CaRhSi in P4/nmm, (100) surface, 14.3 Å film by HISS => DOS within ~0.2 eV of E_F 0.373 states/eV per atom
Te2SeO7 in Pmn2_1 by r2SCAN+D3(BJ) => formation energy -0.9 eV per atom
Ga4AlP5 in R3m, neutral Xe_i center, 40-atom cell by r²SCAN => calculated widest band gap in the vicinity of the Fermi level 0.589 eV, calculated energy of the lowest unoccupied state relative to the highest occupied state 0.589 eV
BiRu2AlO6 in R3, In_Al center, 1 in 4 by LDA => DOS within ~0.4 eV of E_F 0.630 states/eV per atom, spin polarization ratio near the Fermi energy -24.63 %, total spin moment per cell 6.262 μ_B, maximum atom-resolved spin moment 0.649 μ_B
In5Ga3As8 in Pm, neutral Ga_In center (site 2 of 5), 32-atom cell by r2SCAN0+SOC => calculated widest band gap in the vicinity of the Fermi level 1.206 eV, calculated energy of the lowest unoccupied state relative to the highest occupied state 1.206 eV
Pd8InGa2 in Immm, (001) surface, 18.2 Å film by GGA-PBEsol => surface energy σ 1.7 J/m2
C40 TiSi2 in P6222, (11-20) surface, 6.2 Å film by PET-OMat-S (machine-learned potential) => surface energy σ 1.7 J/m2
PtCu2 (110) surface in I4_1/amd, 7.8 Å film by MEAM (force field) => surface energy σ 1.7 J/m2